When tetragonal Sc₄TaTiCo₆ (space group I4/mmm, #139) is calculated with PBEsol, the bulk modulus is 137 GPa. When orthorhombic GaSbO₄ (space group Pnc2, #30) is calculated with MS2, the calculated lowest direct bandgap is 1.740 eV. We ran HSE06 on monoclinic Ge₂ZrF₈ (space group C2/m, #12) ([010] axis strained by +1%, remaining dimensions unchanged) and found that its calculated electronic band gap is 5.60 eV. When monoclinic Mg₂Mn₂S₃Se (space group C2/m, #12) is calculated with PBEsol, the hole eff. mass (directional harmonic avg.) is 0.588 m₀ and the maximum local spin moment is 4.122 μB. We ran HSE12 on hexagonal VPb₂ (space group P6₂22, #180) (remark: not the ground state) and found that its calculated electronic band gap is 0.00 eV. When Nb8Ti (space group I4/mmm) (-3.6% biaxial strain in the (100) plane) is calculated with PET-OMat-S (machine-learned potential), the volume per atom is 17.6 Å^3/atom. We ran HSE06 on cubic WNiCoCu (space group F4̄3m, #216) (remark: doubtful) and found that its DOS near EF (about ±0.2 eV) is 0.165 states/eV per atom and its maximum local spin moment is 1.769 μB. When CrNi4 (space group I4/m) is calculated with MACE-MPA-0 (machine-learned potential), the arithmetic mean of the Voigt and Reuss shear moduli is 99.92 GPa, the Young's modulus (Voigt–Reuss–Hill average) is 257.8 GPa, the C11 is 312.3 GPa, the C12 is 134.4 GPa, the C13 is 165.5 GPa and the C33 is 285.4 GPa. We ran HSE06 on Sr2Zn2GeSn (space group P-6m2) and found that its DOS near EF (about ±0.2 eV) is 0.172 states/eV per atom, its arithmetic mean of the Voigt and Reuss shear moduli is 35.09 GPa, its Young's modulus (Voigt–Reuss–Hill average) is 83.08 GPa, its C11 is 115.1 GPa, its C12 is 24.05 GPa and its C13 is 20.66 GPa. When monoclinic Ca₂RuBiO₆ (space group C2/m, #12) is calculated with PBEsol, the ΔHf is -1.91 eV atom⁻¹. When cubic MgNbCu₂ (space group Fm3̄m, #225) is calculated with PET-OMat-S (machine-learned potential), the bulk modulus is 119 GPa. We ran PET-OMat-S (machine-learned potential) on Zn2SnGeAs4 (space group Ama2) and found that its bulk modulus is 53 GPa.